DFT results

Task: estimate the r2SCAN+rVV10 result for melt-quenched amorphous Ta0.77Y0.23O2.27 (remark: a learned potential made the glass; this method failed its lab check; its conductivities tend to be low).
Answer: Allen-Feldman thermal conductivity (600 K) 0.850 W/(m K)

Q: What does r2SCAN+rVV10 give for melt-quenched amorphous Se0.57Ga0.17Ge0.14Te0.12 (remark: a learned potential made the glass; this method failed its lab check; its conductivities tend to be low)?
A: The Allen-Feldman thermal conductivity (600 K) is 0.154 W/(m K).